Task: estimate the r2SCAN result for Er₃CuSnS₇ (P6₃) (remark: signs depend on the cell's orientation).
Answer: piezoelectric strain coefficient (d14) 3.2 pC/N, piezoelectric strain coefficient (d15) 6.1 pC/N, piezoelectric strain coefficient (d31) 4.0 pC/N and piezoelectric strain coefficient (d33) -12.6 pC/N

Task: estimate the r2SCAN result for HgAl2S4 (I-4) (remark: signs depend on the cell's orientation).
Answer: piezoelectric strain coefficient (d14) 10.4 pC/N, piezoelectric strain coefficient (d15) -6.4 pC/N, piezoelectric strain coefficient (d31) -4.8 pC/N and piezoelectric strain coefficient (d36) 7.9 pC/N

Task: estimate the r2SCAN+rVV10 and r2SCAN result for ZnInAlSe4 (I-4) (remark: signs depend on the cell's orientation).
Answer: piezoelectric strain coefficient (d14) 5.2 pC/N, piezoelectric strain coefficient (d15) 0.1 pC/N, piezoelectric strain coefficient (d31) -0.3 pC/N and piezoelectric strain coefficient (d36) 5.0 pC/N

Task: estimate the r2SCAN result for ordered Hf₀.₅Ti₀.₅O₂ (P1) (remark: signs depend on the cell's orientation).
Answer: piezoelectric strain coefficient (d21) -2.2 pC/N, piezoelectric strain coefficient (d22) 5.8 pC/N, piezoelectric strain coefficient (d23) 1.7 pC/N, piezoelectric strain coefficient (d24) 0.8 pC/N, piezoelectric strain coefficient (d25) 1.4 pC/N and piezoelectric strain coefficient (d26) -1.6 pC/N